[HSE06] OsTeSe (Pmn21), on the lattice of FeTeSe: theoretical band gap = 1.08 eV
[LDA] magnesium zinc selenide (MgZn₂Se₃) (Imm2, no. 44): lowest optical-branch frequency at the BZ center (negative for an imaginary mode) = 66.50 cm-1, average electronic part of the relative permittivity = 6.405, static refractive index n(0) averaged over directions = 2.531
[r2SCAN] MnFe2 (P-3m1), -3% biaxial strain in the (0001) plane: density of states N(E) averaged over approximately E_F ± 0.2 eV = 0.836 states/eV per atom, spin polarization near E_F = 50.68 %, maximum atom-resolved spin moment = 2.416 μB
[PBEsol] scandium indium nitride (ScInN₂) (R3̄m, no. 166), biaxial ε_∥ = +0.8%, (0001) plane (remark: without LO-TO splitting): highest phonon wavenumber at q = 0 (without LO–TO splitting) = 572 cm-1
[GW (G0W0@PBE)] GeSi₅ (I4̄m2, no. 119): theoretical smallest direct gap = 1.102 eV
[PBEsol] cobalt palladium germanide (CoPdGe) (P4/nmm, no. 129), fixed TiPdGe cell: magnetic moment per atom = 0.24 μ_B/atom
[PET-OMat-S (machine-learned potential)] lithium gallium telluride (R3m, no. 160), fixed LiInTe₂ cell: lowest optical-branch frequency at the BZ center (negative for an imaginary mode) = 38.78 cm-1
[HSE06@PBE] Sn₄S₇Se (Pm, no. 6), +3% [100] uniaxial strain, lateral dimensions fixed: theoretical band gap = 1.40 eV
[r2SCAN+rVV10] SrHfO3 (P4mm) (remark: doubtful): atomic volume = 13.8 Å³ per atom
[TPSS] intermetallic PdNi (P3̄m1, no. 164): magnetic moment per atom = 0.50 μ_B/atom
[AM05] face-centered cubic cadmium (remark: doubtful): mean magnitude of the group velocity on the Fermi surface = 14.47 10⁵ m/s
[PBEsol] calcium lanthanum iron oxide (CaLa₂FeO₆) (R3̄, no. 148), +1% [0001] uniaxial strain, lateral dimensions fixed: magnetic moment per atom = 0.20 μ_B/atom
[PBE] double perovskite strontium magnesium tungstate (I4/m, no. 87), biaxially strained by -3% in the (001) plane, cell otherwise fixed: lowest optical-branch frequency at the BZ center (negative for an imaginary mode) = 82.61 cm-1, average electronic part of the relative permittivity = 4.393, static refractive index n(0) averaged over directions = 2.096, double refraction (n_e − n_o) = 0.021
[LDA] GaBP₂ (P6̄m2, no. 187): G_VRH = 28.81 GPa, VRH Young's modulus = 73.87 GPa, elastic constant C11 = 267.0 GPa, elastic constant C12 = 132.5 GPa, elastic constant C13 = 3.57 GPa, elastic constant C33 = 21.60 GPa
[r2SCAN] PdSi (P213): density of states N(E) averaged over approximately E_F ± 0.2 eV = 0.294 states/eV per atom
[rSCAN] magnesium mercury oxide (MgHgO₂) (P3m1, no. 156): atomic volume = 14.4 Å³ per atom